{"compound": "monoclinic KAu₃S₂", "space_group": "No. 12", "method": "PBE", "V/N [Å³/atom]": 28.1}
{"compound": "orthorhombic calcium iodide", "space_group": "No. 58", "system": "under uniaxial strain of +0.8% in the [010] direction", "method": "PBEsol", "V/N [Å³/atom]": 39.8}